Computed values

CaPdO₅As (P1̄, #2) by r²SCAN shifted to the HSE06 gap -> n∞ 2.76, ion-clamped dielectric constant 7.60, n at 589 nm 2.06, long-wavelength refractive-index anisotropy 1.478, refractive-index anisotropy at 589 nm 0.858, lowest photon energy with direct absorption coefficient α_dir ≥ 1 μm⁻¹ 1.19 eV